Simulation summary

formula, symmetry, case, theory, remark, result
Pd4PtCu3Fe, "Fmm2, no. 42", -, DFT (r2SCAN), -, volume 13.7 Å³/atom
GaKSe2(001) surface, "C2/c, no. 15", 10.7-Å-thick slab, HISS, -, calculated band gap 3.84 eV
Y8C3NSe4, R-3m, -, PET-MAD-S 1.6 (machine-learned potential), -, bulk modulus 95 GPa
Fe13Ge3, "Pm-3m, no. 221", "Al replacing Fe (site 2 of 4), 1-in-26 replacement", r²SCAN+rVV10, -, density of states within about 0.4 eV of the Fermi level 0.716 states/eV per atom; spin polarisation near the Fermi level -48.71 %; net spin moment of the cell 61.37 μB; largest spin moment on one atom 2.849 μB
AlInS2(100) surface, "C2, no. 5", 20.0-Å-thick slab, optB88-vdW, -, ionization energy 4.74 eV
Ag3Pt5, "Amm2, no. 38", -, DFT-PBEsol, -, volume 15.5 Å³/atom
V2MgO6, "C2/m, no. 12", "H replacing O (2-fold site), 1-in-36 replacement", DFT-PBEsol, -, net spin moment of the cell 1 μB; largest spin moment on one atom 0.610 μB
ε-Co3N, -, "Al replacing Co, 1-in-18 replacement", PET-OMat-S (machine-learned potential), -, substitution energy -0.95 eV
Nb2Ta, -, "(001)-oriented film, t ≈ 10 Å, outermost Nb atoms replaced with V", hybrid DFT (HSE06), -, work function 3.39 eV
FeP4, -, "(110) film, about 9 Å thick, with As for the outermost P", HSE12, -, calculated band gap 1.81 eV
PtNbS2Te2, -, nanosheet, DFT (r2SCAN), -, lattice constant a 3.612 Å; lattice constant b 6.178 Å; mean distance to the nearest neighbour 2.501 Å; height between the outermost atoms 3.421 Å; mean distance from S to its 3 nearest neighbours 2.460 Å
Sn2Ir2Ca, "Cmme, no. 67", "Zr replacing Ca, 1-in-6 replacement", hybrid DFT (HSE06), doubtful: it includes the strain energy of another functional's geometry, substitution energy 0.58 eV
TaRb3S2Se2, "Fmm2, no. 42", -, DFT (r2SCAN), -, lattice constant a 10.41 Å; lattice constant b 12.67 Å; lattice constant c 8.457 Å; density 3.928 g/cm³; mean distance to the nearest neighbour 2.703 Å; mean distance from Rb to its 6 nearest neighbours 3.486 Å
Cu2RhSc3, -, "(10-10)-oriented film, approximately 8 Å thick, {211} in cubic notation, with gold replacing the outermost copper", hybrid DFT (HSE06), -, work function 3.55 eV
Zr6MgN, "P-1, no. 2", "neutral Mg-on-Zr antisite defect (12-fold site), relative to the pure elements, supercell of 24 atoms", PET-OMat-S (machine-learned potential), -, defect formation energy 0.65 eV
BiLaBa(100) surface, "I4/mmm, no. 139", 9.9-Å-thick slab, r²SCAN+D4+SOC, doubtful: it includes the strain energy of another functional's geometry, surface energy 0.64 J/m2